Q: What does r²SCAN give for cubic GaAs?
A: The E_form is -0.45 eV per atom.
When it is measured, the formation enthalpy is -17 kcal/mol, or -0.369 eV/atom (298 K).

Task: estimate the r2SCAN+rVV10 result for Sn6NiLu2 in Cmmm, no. 65.
Answer: ρ_calc 8.93 g/cc, signed distance to the hull of all other phases (positive above) 96 meV atom⁻¹, cohesion energy 4.22 eV per atom and electronic DOS g(E_F) 0.36 per eV per atom